Computed values

PBEsol run on orthorhombic O₃SnSr (Pnma), In-for-Sn substitution, 25% In substitution (remark: doubtful: the moment doesn't fit the electron count, so bands are partly filled on this k-mesh) finished: cell spin magnetic moment = 0.803 Bohr magnetons, largest on-site spin moment = 0.084 Bohr magnetons
N12 run on Pd5S2 (C2/c), (001) surface, 13.4 Å film finished: workfunction = 4.8 eV
r2SCAN+D3(BJ) run on Nb₂S₇SeW₂ (P1) finished: density of states within about 0.4 eV of the Fermi energy = 0.448 states/eV per atom
CHGNet 0.3.0 (machine-learned potential) run on V2Cr2GaSe8 (Imm2) finished: mean atomic volume = 22 Å^3/atom
PET-OMat-S (machine-learned potential) run on Mg3Cd4S4Se3 (P1), P substituting for S (next to 1 Cd and 3 Mg), 1 in 8 finished: substitutional energy = 2.6 eV
r2SCAN+D3(BJ) run on LaO₆RuSb (P312) finished: largest on-site spin moment = 1.297 Bohr magnetons
HISS run on AuCuRb₂Te₂, (100) surface slab, ≈8-Å-thick layer, indices in the ordered crystal's lattice basis finished: absorptance of the freestanding film at 193 nm = 14.19 %
MACE-MPA-0 (machine-learned potential) run on HfN₂V₂W (P4mm) (remark: without LO-TO splitting) finished: highest Γ-point phonon frequency = 613 cm⁻¹
r2SCAN+D3(BJ) run on Se₂Ti₃ (I4/mmm), Te-for-Se substitution, 1 out of 10 finished: substitutional energy = 1.2 eV
vdW-DF3-opt2 run on Ca₅Ga (P4/mmm), (110) slab, 7.9 Å thick film finished: workfunction = 3.1 eV
optPBE-vdW run on BaCa₃Pd (I4mm), Au-for-Pd substitution, 1 out of 5 finished: theoretical HOMO-LUMO gap = 0.000 eV
HSE06 run on Bi₂O₂Se (C2/c) finished: cell length a = 10.32 Å, b lattice parameter = 6.764 Å, lattice constant c = 6.999 Å, mass per unit volume = 8.604 g cm⁻³, nearest-neighbor distance averaged over all atoms = 2.301 Å, lattice angle β of the conventional cell = 123.3 degrees
PBEsol+U run on ilmenite-type GeO₃Zn, Nb-for-Ge substitution, 25% Nb substitution (remark: doubtful: the moment doesn't fit the electron count, so bands are partly filled on this k-mesh) finished: cell spin magnetic moment = 0.640 Bohr magnetons, largest on-site spin moment = 0.242 Bohr magnetons
WC run on ordered CdS₀.₅Se₀.₅ (P-1) finished: theoretical HOMO-LUMO gap = 0.029 eV
LDA run on AsB₄PSb₂ (R3m) finished: theoretical largest Eg near the Fermi energy = 0.588 eV, theoretical HOMO-LUMO gap = 0.588 eV
PBEsol run on Mo₂Nb₂Zr (Cmcm), (001) slab, 9.3 Å thick film finished: surface energy per unit area = 2.4 J/m^2